DFT results

crystal; functional; nearest surface Rh distance from adsorbate C [Å]; longest intra-adsorbate C-N bond length [Å]; C–H bond distance in the adsorbate [Å]
CH3N(C)CH adsorbed on Rh(111); rev-vdW-DF2; 1.93; 1.46; 1.10